Calculated properties

monoclinic HfO₂ in P2₁/c, no. 14, Bᵢ center, charge +2, spin 1/2, about C1 symmetry, nucleus: O with 1 B at 1.44 Å and 3 Hf at 2.20 to 2.31 Å, 1.44 Å from the atom with the most spin by DD-PBE0 on HSE06 geometries (remark: this charge is never the stable one; the sign means little, as η is near 1) → e²qQ/h for ¹⁷O -3.63 MHz
sapphire (Al₂O₃), v_{Al}–C_{Al} center, charge +3, spin 5/2, about C1 symmetry, nucleus: O with 4 Al at 1.87 to 1.98 Å, 4.9 Å from the atom with the most spin, mean of 2 alike by r²SCAN on HSE06 geometries → e²qQ/h for ¹⁷O 3.08 MHz, N↑ − N↓ in the atom's Voronoi cell 0.151 electrons
InGaZnO4 in P2/m, Sn on In's site next to Zn on Ga's site, Ga and Zn ordered in rows, charge +1, spin 1/2, on the In site with 6 O at a mean 2.19 Å, about Cs symmetry, nucleus: O with 3 Zn at 1.97 to 1.98 Å and 1 Ga at 2.00 Å, 2.61 Å from the atom with the most spin by r²SCAN on HSE06 geometries → e²qQ/h for ¹⁷O -2.27 MHz, N↑ − N↓ in the atom's Voronoi cell 0.099 electrons
wurtzite OZn, Ru_{Zn} center, charge +3, spin 1/2, about Cs symmetry, nucleus: O with 3 Zn at 1.96 to 1.99 Å and 1 Ru at 2.08 Å, 2.08 Å from the atom with the most spin by r²SCAN on HSE06 geometries → e²qQ/h for ¹⁷O -1.93 MHz, N↑ − N↓ in the atom's Voronoi cell 0.007 electrons
cubic O₃Y₂, v_{O} center, charge -1, spin 1/2, about C1 symmetry, nucleus: O with 4 Y at 2.21 to 2.29 Å, 4.54 Å from the atom with the most spin by DD-PBE0 on HSE06 geometries (remark: the sign means little, as η is near 1) → e²qQ/h for ¹⁷O 1.10 MHz
rutile TiO2 in P42/mnm, Cu on Ti's site, charge -1, spin 1, about D2h symmetry, nucleus: O with 3 Ti at 1.95 to 1.99 Å, 4.51 Å from the atom with the most spin, mean of 2 alike by r²SCAN on HSE06 geometries → e²qQ/h for ¹⁷O 1.46 MHz, N↑ − N↓ in the atom's Voronoi cell 0.007 electrons
α-quartz O₂Si in P3₂21, no. 154, Feᵢ center, charge +2, spin 2, about C1 symmetry, nucleus: O with 2 Si at 1.64 to 1.66 Å, 2.46 Å from the atom with the most spin by r²SCAN on HSE06 geometries → e²qQ/h for ¹⁷O -4.63 MHz, N↑ − N↓ in the atom's Voronoi cell 0.030 electrons
tetragonal rutile O₂Sn, N_{O} center, charge 0, spin 1/2, about C2v symmetry, nucleus: O with 3 Sn at 2.05 to 2.08 Å, 3.21 Å from the atom with the most spin, mean of 2 alike by r²SCAN on HSE06 geometries → e²qQ/h for ¹⁷O 6.20 MHz, N↑ − N↓ in the atom's Voronoi cell -0.003 electrons
monoclinic ZrO2 in P21/c, Fe on Zr's site, charge -1, spin 5/2, about C1 symmetry, nucleus: O with 3 Zr at 2.12 to 2.20 Å and 1 Fe at 2.34 Å, 2.34 Å from the atom with the most spin by r²SCAN on HSE06 geometries → e²qQ/h for ¹⁷O -1.20 MHz, N↑ − N↓ in the atom's Voronoi cell 0.047 electrons
c-In₂O₃, Ni_{In} center, charge 0, spin 1/2, on the In site with 6 O at a mean 2.18 Å, about Ci symmetry, nucleus: O with 1 Ni at 1.96 Å and 3 In at 2.19 to 2.25 Å, 1.96 Å from the atom with the most spin, mean of 2 alike by r²SCAN on HSE06 geometries → e²qQ/h for ¹⁷O -4.53 MHz, N↑ − N↓ in the atom's Voronoi cell -0.029 electrons
hexagonal La₂O₃ in P3̄m1, no. 164, v_{O} center, charge -1, spin 1/2, on the O site with 6 La at a mean 2.73 Å, about C3v symmetry, nucleus: O with 4 La at 2.35 to 2.45 Å, 4.63 Å from the atom with the most spin, mean of 3 alike by r²SCAN on HSE06 geometries (remark: this charge is never the stable one; the defect's images may have set the spin's place) → e²qQ/h for ¹⁷O -0.44 MHz, N↑ − N↓ in the atom's Voronoi cell 0.003 electrons
hexagonal GeO₂, v_{O} center, charge +1, spin 1/2, about C1 symmetry, nucleus: O with 2 Ge at 1.74 to 1.75 Å, 3.33 Å from the atom with the most spin by r²SCAN on HSE06 geometries (remark: this charge is never the stable one) → e²qQ/h for ¹⁷O -7.25 MHz, N↑ − N↓ in the atom's Voronoi cell 0.013 electrons
3C-CSi in F4̄3m, no. 216, v_{Si}–O_{C} center, 3C polytype, charge -1, spin 1/2, about Cs symmetry, nucleus: O with 3 Si at 1.83 Å, part of the defect, 3.5 Å from the atom with the most spin by r²SCAN on HSE06 geometries → e²qQ/h for ¹⁷O 7.12 MHz, N↑ − N↓ in the atom's Voronoi cell 0.001 electrons
sinoite (N₂OSi₂), Ti_{Si} center, charge -1, spin 1/2, about C1 symmetry, nucleus: O with 1 Si at 1.59 Å and 1 Ti at 1.84 Å, 1.84 Å from the atom with the most spin by r²SCAN on HSE06 geometries → e²qQ/h for ¹⁷O -2.21 MHz, N↑ − N↓ in the atom's Voronoi cell 0.010 electrons
zircon-type HfO₄Si, N_{O} center, charge 0, spin 1/2, about Cs symmetry, nucleus: O with 1 Si at 1.62 Å and 2 Hf at 2.11 to 2.26 Å, 2.81 Å from the atom with the most spin, mean of 2 alike by r²SCAN on HSE06 geometries (remark: the sign means little, as η is near 1) → e²qQ/h for ¹⁷O 2.45 MHz
β-Ga₂O₃ in C2/m, no. 12, Oᵢ–Oᵢ center, charge +1, spin 1/2, about C1 symmetry, nucleus: O with 1 O at 1.43 Å and 1 Ga at 1.86 Å, part of the defect, 2.53 Å from the atom with the most spin by r²SCAN on HSE06 geometries (remark: this charge is never the stable one) → e²qQ/h for ¹⁷O -19.3 MHz, N↑ − N↓ in the atom's Voronoi cell 0.025 electrons
HfO₄Zr in Pc, no. 7, v_{O}–C_{O} center, polar orthorhombic phase, Hf and Zr in alternate (001) planes, charge -1, spin 1/2, on the O site with 1 Hf and 2 Zr at a mean 2.11 Å and the O site with 2 Hf and 2 Zr at a mean 2.19 Å, about C1 symmetry, nucleus: O with 2 Zr at 2.06 to 2.20 Å and 1 Hf at 2.09 Å, 3.73 Å from the atom with the most spin by r²SCAN on HSE06 geometries (remark: this charge is never the stable one) → e²qQ/h for ¹⁷O 1.38 MHz, N↑ − N↓ in the atom's Voronoi cell 0.036 electrons